DFT results

According to ωB97M-V/C-PCM//B3LYP-D4, Si–N bond cleavage in the silicon nitride cluster model Si(NHSiH₃)(OH)₂-NHSiH₃ by two HF molecules in aqueous solution (reactants plus 3 explicit H2O, preformed etchant complex conc. 1 M, associative mechanism) (remark: this method missed its lab check; the change with temperature is unreliable; ωB97M-V's Si-N barriers are far below those from measured etch rates) has a log10 of the pseudo-first-order Eyring rate constant per bond in s⁻¹ at 80 °C and 1 mol/L preassociated etchant of 4.8.
At the HSE06 on r²SCAN geometries level, an In atom (bonded to 5 O at 2.14 to 2.25 Å) in a-In–Ga–Zn–O with cation ratio In:Ga:Zn = 2:1:2 (pristine, quenched model 7) (remark: such values missed their lab check, which had only other elements; a learned potential made the glass) shows a nuclear quadrupole interaction constant C_Q(¹¹⁵In) of 267 MHz.